{"formula": "TaB(010) [Cmcm]/HoTe(100) [Fm-3m]", "xc": "r2SCAN+rVV10", "work of separation [J/m²]": 2.37, "shortest distance across [Å]": 2.75, "contact potential [eV]": 1.12}
{"formula": "Ni(100) [Fm-3m]/Ba3GeO(010) [Pnma]", "xc": "r2SCAN+rVV10", "remark": "this method failed a lab check: work of separation", "work of separation [J/m²]": 1.57}